Computed values

VCu₃O₆ (vanadium copper oxide) in Cmc2₁ / PET-OMat-S (machine-learned potential) (remark: without LO-TO splitting) / maximum zone-center phonon frequency (no LO-TO splitting) 867 1/cm